First-principles data

1. theta-Al2O3 (C2/m), O-site N, on O bonded to 4 Al at 1.93 Å on average, magnetization 1 μB per cell at charge 0 and 0 μB per cell at charge -1, not the lowest-energy form at charge 0: DD-r2SCAN + one-dimensional multiphonon theory with HSE06 coupling (remark: from an extrapolated curve; such values missed their lab check badly, and real capture can be far faster) σp(T = 300 K) for direct multiphonon capture of a hole at a defect of charge -1 1.4e-16 cm²
2. H-Si(110) surface with each top Si atom singly terminated, etch step (*Si)(*SiH)2Si(NH2) + HF(g) → (*Si)(*SiH)SiF(NH2) + *SiH2 (HF breaking the Si-Si chain bond), 1.25 nm² surface cell: HSE06-D3(BJ)//r2SCAN+rVV10 with a CCSD(T) cluster correction (remark: r2SCAN+rVV10 missed its lab check on barriers) E_act (adsorbed reactants → TS) 2.31 eV, transition-state energy relative to the separated reactants 1.87 eV, activation energy of the reverse reaction 1.93 eV